First-principles data

ZrPd₄Zn₅ (#123)
functional: r2SCAN meta-GGA
lightness (L*): 80
colour parameter a*: 3
CIELAB b*: 12
CIELAB chroma C*: 13

TiMoGe (#62)
functional: r2SCAN meta-GGA
lightness (L*): 78
colour parameter a*: 1
CIELAB b*: 3
CIELAB chroma C*: 3

Mg₃Rh₄Si (#139)
functional: r2SCAN meta-GGA
lightness (L*): 78
colour parameter a*: -2
CIELAB b*: 3
CIELAB chroma C*: 3

LaMgB12 (P4/mmm)
functional: r2SCAN meta-GGA
lightness (L*): 59
colour parameter a*: -6
CIELAB b*: -10
CIELAB chroma C*: 12

La₂IrSn (#11)
functional: r2SCAN meta-GGA
lightness (L*): 70
colour parameter a*: 3
CIELAB b*: -3
CIELAB chroma C*: 5

SrMg₂Ga₄ (#71)
functional: r2SCAN meta-GGA
lightness (L*): 77
colour parameter a*: 1
CIELAB b*: -1
CIELAB chroma C*: 2

WCo₃ (#139)
functional: r2SCAN meta-GGA
lightness (L*): 81
colour parameter a*: 1
CIELAB b*: -4
CIELAB chroma C*: 4

Na₆Au₂Ga (#166)
functional: r2SCAN meta-GGA
lightness (L*): 71
colour parameter a*: 12
CIELAB b*: -12
CIELAB chroma C*: 17

Ca2Ag6Ga3 (P-62m)
functional: r2SCAN meta-GGA
lightness (L*): 89
colour parameter a*: -1
CIELAB b*: 3
CIELAB chroma C*: 4

Ca₂PdPt₄Sn₃ (#115)
functional: r2SCAN meta-GGA
lightness (L*): 79
colour parameter a*: 1
CIELAB b*: 10
CIELAB chroma C*: 10

Ba2AuZn4Ge3 (P-4m2)
functional: r2SCAN meta-GGA
lightness (L*): 77
colour parameter a*: -2
CIELAB b*: -1
CIELAB chroma C*: 2

NiPdPtIn (F-43m)
functional: r2SCAN meta-GGA
lightness (L*): 78
colour parameter a*: -4
CIELAB b*: 0.00
CIELAB chroma C*: 4

NiTi₂S₄ (#227)
functional: r2SCAN meta-GGA
lightness (L*): 66
colour parameter a*: 7
CIELAB b*: -1
CIELAB chroma C*: 8

Y4Co3Ge8 (Pmm2)
functional: r2SCAN meta-GGA
lightness (L*): 72
colour parameter a*: -1
CIELAB b*: -1
CIELAB chroma C*: 2

YCoGa4 (Pmma)
functional: r2SCAN meta-GGA
lightness (L*): 80
colour parameter a*: 1
CIELAB b*: 0.00
CIELAB chroma C*: 1

Li₂RhGe₂ (#166)
functional: r2SCAN meta-GGA
lightness (L*): 77
colour parameter a*: 5
CIELAB b*: 4
CIELAB chroma C*: 6

CeIr₂B₂C (#139)
functional: r2SCAN meta-GGA
lightness (L*): 77
colour parameter a*: 0.00
CIELAB b*: 3
CIELAB chroma C*: 3

La2Rh4AlSi3 (P-4m2)
functional: r2SCAN meta-GGA
lightness (L*): 74
colour parameter a*: 5
CIELAB b*: 2
CIELAB chroma C*: 5

Pd₇ZnSb₂As₂ (#139)
functional: r2SCAN meta-GGA
lightness (L*): 85
colour parameter a*: 0.00
CIELAB b*: 4
CIELAB chroma C*: 4

ScMg₂Cu₃ (#123)
functional: r2SCAN meta-GGA
lightness (L*): 86
colour parameter a*: -5
CIELAB b*: 17
CIELAB chroma C*: 18

YV₂Ir₂ (#139)
functional: r2SCAN meta-GGA
lightness (L*): 77
colour parameter a*: -3
CIELAB b*: 10
CIELAB chroma C*: 11

CaZn₂Ge₂ (#129)
functional: r2SCAN meta-GGA
lightness (L*): 76
colour parameter a*: 0.00
CIELAB b*: -7
CIELAB chroma C*: 7

SrCaNi4Si2 (P-6m2)
functional: r2SCAN meta-GGA
lightness (L*): 74
colour parameter a*: 1
CIELAB b*: -2
CIELAB chroma C*: 2

MgIr₃B (#166)
functional: r2SCAN meta-GGA
lightness (L*): 77
colour parameter a*: 5
CIELAB b*: 0.00
CIELAB chroma C*: 5